crystal  symmetry  case  theory  remark  result
P replacing Si at the (113) twin boundary in C54-phase TiSi2  -  substituting on the most open Si site, one solute atom per 0.72 nm², with a the shortest axis and c the longest  DFT (r2SCAN)  not checked against measurements  segregation energy from a substitutional site in bulk TiSi2 (negative if bound) 0.05 eV
HfSiO4  I41/amd  vacancy of Hf, net spin 1 μB at charge -3 and 0 μB at charge -4  DD-r2SCAN  one charge is never the lowest (negative U); such values missed their lab check  vertical emission energy if radiative (electron capture at charge -3) 4.14 eV; vertical photoionization energy (electron release from charge -4) 7.12 eV; vertical emission energy if radiative (hole capture at charge -4) 1.46 eV; vertical photoionization energy (hole release from charge -3) 4.45 eV
bare Mo(110)  -  etch step HCl(g) → Cl (on 3 Mo) + H (on 3 Mo) (HCl breaking its H-Cl bond), 1.12 nm² cell  r2SCAN+rVV10  not checked against measurements; no saddle was found  activation barrier (from the start of the path) 0.00 eV
reaction Rh(Cp)* → Rh* + (Cp)* on Rh(211)  -  -  r2SCAN+rVV10//rev-vdW-DF2  this method puts whole depositions too far uphill; the slab's lower magnetic state isn't used  reaction energy (each species adsorbed separately) 0.14 eV